B1 O3 Rh1 (No. 167) (wavelength: 589) was studied in HSE06 with independent particles, where its absorption coefficient at 589 nm on HSE06's bands equals 0 per μm, its electronic permittivity by independent particles on HSE06's bands equals 4.90 and its Abbe number on HSE06's bands equals 17.8.